First-principles data

CH3I on the mixed aluminum/scandium-terminated Al3Sc (111) surface by detailed balance with unit sticking on r2SCAN+rVV10//rev-vdW-DF2 (remark: the same calculation in rev-vdW-DF2 missed its lab check on binding energies) → log10 of the desorption rate constant in s⁻¹ (200 °C) 7.3, log10 of the desorption rate constant in s⁻¹ (300 °C) 8.5, log10 of the desorption rate constant in s⁻¹ (400 °C) 9.4
Al(EtCp)Cl2 adsorbed on Al/Ir-terminated IrAl(110) by detailed balance with unit sticking on RPBE//rev-vdW-DF2 (remark: the same calculation in rev-vdW-DF2 missed its lab check on binding energies) → log10 of the desorption rate constant in s⁻¹ (200 °C) 8.0, log10 of the desorption rate constant in s⁻¹ (300 °C) 10.0, log10 of the desorption rate constant in s⁻¹ (400 °C) 11.4
Al(CH3)2F on the mixed aluminum/rhodium-terminated RhAl (110) surface by detailed balance with unit sticking on r2SCAN+rVV10//rev-vdW-DF2 (remark: the same calculation in rev-vdW-DF2 missed its lab check on binding energies) → log10 of the desorption rate constant in s⁻¹ (200 °C) -2.3, log10 of the desorption rate constant in s⁻¹ (300 °C) 1.3, log10 of the desorption rate constant in s⁻¹ (400 °C) 3.7
MoOCl4 on Si-terminated Mo3Si(110) by detailed balance with unit sticking on r2SCAN+rVV10//rev-vdW-DF2 (remark: the same calculation in rev-vdW-DF2 missed its lab check on binding energies) → log10 of the desorption rate constant in s⁻¹ (200 °C) -20.2, log10 of the desorption rate constant in s⁻¹ (300 °C) -13.5, log10 of the desorption rate constant in s⁻¹ (400 °C) -8.9
SiO on the mixed aluminum/nickel-terminated NiAl (110) surface by detailed balance with unit sticking on optB88-vdW//rev-vdW-DF2 (remark: the same calculation in rev-vdW-DF2 missed its lab check on binding energies) → log10 of the desorption rate constant in s⁻¹ (200 °C) -6.4, log10 of the desorption rate constant in s⁻¹ (300 °C) -2.5, log10 of the desorption rate constant in s⁻¹ (400 °C) 0.3
Ir(211) with adsorbed C2H6 by detailed balance with unit sticking on optB88-vdW//rev-vdW-DF2 (remark: the same calculation in rev-vdW-DF2 missed its lab check on binding energies) → log10 of the desorption rate constant in s⁻¹ (200 °C) 10.6, log10 of the desorption rate constant in s⁻¹ (300 °C) 11.2, log10 of the desorption rate constant in s⁻¹ (400 °C) 11.7
SiO adsorbed on Si-terminated tetragonal MoSi2(112) by detailed balance with unit sticking on optB88-vdW//rev-vdW-DF2 (remark: the same calculation in rev-vdW-DF2 missed its lab check on binding energies; the surface itself rearranges) → log10 of the desorption rate constant in s⁻¹ (200 °C) -7.7, log10 of the desorption rate constant in s⁻¹ (300 °C) -3.5, log10 of the desorption rate constant in s⁻¹ (400 °C) -0.6
adsorbed cyclo[CH2CH2CH2CH2CH2] on the Al-terminated Al3Ti(110) surface by detailed balance with unit sticking on r2SCAN+rVV10//rev-vdW-DF2 (remark: the same calculation in rev-vdW-DF2 missed its lab check on binding energies) → log10 of the desorption rate constant in s⁻¹ (200 °C) 12.2, log10 of the desorption rate constant in s⁻¹ (300 °C) 12.7, log10 of the desorption rate constant in s⁻¹ (400 °C) 13.0
Al(CH3)Cl2 adsorbed on W(110) by detailed balance with unit sticking on RPBE//rev-vdW-DF2 (remark: the same calculation in rev-vdW-DF2 missed its lab check on binding energies; some starts fell apart, so it may be short-lived) → log10 of the desorption rate constant in s⁻¹ (200 °C) 3.6, log10 of the desorption rate constant in s⁻¹ (300 °C) 5.9, log10 of the desorption rate constant in s⁻¹ (400 °C) 7.5
Mo(321) with adsorbed SiH3F by detailed balance with unit sticking on rev-vdW-DF2 (remark: this method missed its lab check on binding energies; some starts fell apart, so it may be short-lived) → log10 of the desorption rate constant in s⁻¹ (200 °C) -7.9, log10 of the desorption rate constant in s⁻¹ (300 °C) -3.6, log10 of the desorption rate constant in s⁻¹ (400 °C) -0.6
Al(CH3CH(CH2)CH3)2(CH3) adsorbed on Al-terminated γ-TiAl(110) by detailed balance with unit sticking on rev-vdW-DF2 (remark: this method missed its lab check on binding energies) → log10 of the desorption rate constant in s⁻¹ (200 °C) 7.5, log10 of the desorption rate constant in s⁻¹ (300 °C) 9.6, log10 of the desorption rate constant in s⁻¹ (400 °C) 11.1
SiCl4 on the mixed silicon/titanium-terminated Ti5Si3 (0001) surface by detailed balance with unit sticking on rev-vdW-DF2 (remark: this method missed its lab check on binding energies; the program warned about an electronic state; some starts fell apart, so it may be short-lived) → log10 of the desorption rate constant in s⁻¹ (200 °C) -8.3, log10 of the desorption rate constant in s⁻¹ (300 °C) -4.1, log10 of the desorption rate constant in s⁻¹ (400 °C) -1.2